DFT results

[r2SCAN+rVV10] cubic Sr3GeN [Pm-3m, cubic]: magnetisation μ_0M = 0.049 T, electron spin polarisation at ε_F = -53 %
[r2SCAN meta-GGA] orthorhombic Sr2Ag3Au intermetallic [Fmmm, orthorhombic]: product of resistivity and electron mean free path along the least favourable axis = 25.8 ×10⁻¹⁶ Ω m²